When a neutral Mn vacancy (site 2 of 2) in Mn3O4 in I41/amd, #141 (28-atom host supercell) is calculated with PBEsol (remark: doubtful: the moment doesn't fit the electron count, so bands are partly filled on this k-mesh), the total spin moment per cell is 3.918 μ_B and the maximum site-projected spin moment is 3.617 μ_B.
When an ultrathin sheet of PtAsF in P3m1, #156 (2-layer stack) is calculated with rev-vdW-DF2 (remark: doubtful), the electron affinity is 4.38 eV.
When a neutral Li vacancy (site 1 of 2) in Li3GaAl2O6 in C2/m, #12 (36-atom simulation cell, with respect to the elemental phases) is calculated with PBEsol, the defect formation energy is 4.94 eV.
When the (110) surface plane of BeAlB in F-43m, #216 (8.7 Å thick layer) is calculated with PET-OMat-S (machine-learned potential), the surface energy γ is 1.93 J/m2.
We ran PET-OMat-S (machine-learned potential) on CoPd2Ni in Cmmm, #65 and found that its compression modulus is 155 GPa.
We ran PBE on a neutral Zr vacancy in HfZrCN in R3m, #160 (28-atom simulation cell, with respect to the elemental phases) and found that its defect formation energy is 5.13 eV.
We ran PBE on the (110) surface plane of rutile HfO2 (13.8 Å thick layer) and found that its valence band maximum below the vacuum level is 7.35 eV.
We ran PBEsol on the (0001) surface plane of hcp Cd in P63/mmc, #194 (15.9 Å thick layer) (remark: doubtful: the k-mesh, or the interpolation on it, may be too coarse) and found that its E_vac − EF is 4.03 eV. When Cd (P63/mmc) is measured, the work function is 4.22 eV (polycrystal or average over low-index faces).
When Li2Ag2Sn2Sb3As in Fmm2, #42 is calculated with PET-OMat-S (machine-learned potential), the mean atomic volume is 27.2 Å3/atom.
We ran PBE on an ultrathin sheet of HgSbSe3 and found that its electron effective mass m* is 0.14 m0.
We ran PBE on a neutral Si vacancy in TiSiN2O in Cc (30-atom cell, from the pure elements) (remark: doubtful: it includes the strain energy of another functional's geometry) and found that its defect formation energy is 9.47 eV.
We ran PBE on the (100) surface plane of In2AlAs2Sb in Imm2, #44 (4.4 Å thick layer) and found that its valence band maximum below the vacuum level is 5.11 eV.